* rocksalt-structured Al₀.₆₇Sc₀.₃₃N with 2.08% of its cation sites taken by Ca and 2.08% by Ti, σ = 0, single SQS configuration, Al₃₀Sc₁₆TiCaN₄₈: HSE06 on r²SCAN+rVV10 geometries (remark: the same calculation in r2SCAN+rVV10 missed its lab check) energy relative to the wurtzite phase 112.9 meV per formula unit